Compound & System & Method & Remark & Result \\
\hline
OH-terminated amorphous HfO$_{2}$ (6.7 OH nm⁻²) & reaction O-H* + Hf(NMe2)4 → O-Hf(NMe2)3* + HNMe2 (Hf(NMe2)4 = tetrakis(dimethylamido)hafnium) at a full inhibitor layer of butyl(dimethylamino)dimethylsilane (bound by SiMe2(nBu)(NMe2) + H* → SiC6H15* + C2H7N; 2.5 per nm²), lateral cell area: 1.19 nm² & ωB97M-V//r2SCAN+rVV10 & not checked against measurements; a surface atom is drawn up, over an unknown barrier; an unconfirmed saddle; one patch of a glass that a learned potential made & transition-state energy relative to the separated reactants 1.81 eV; E$_{TS}$ − E$_{IS}$, with the adsorbed state as initial state (IS) 2.65 eV; ΔE$_{TS}$, inhibited minus uninhibited surface, each at its best site 3.94 eV \\
bare TiN(100) surface & reaction Ru(tmm)(CO)3 → Ru(tmm)(CO)2* + CO* (Ru(tmm)(CO)3 = tricarbonyl(trimethylenemethane)ruthenium) at a full inhibitor layer of phenylphosphonic acid (bound by PhPO3H2 → PC6H6O3* + ½ H2; 4.5 per nm²), lateral cell area: 1.78 nm² & r2SCAN+rVV10 & not checked against measurements; from a constrained structure, not a true saddle; its electronic state is in doubt & E$_{TS}$ − E$_{IS}$, with the adsorbed state as initial state (IS) 4.23 eV \\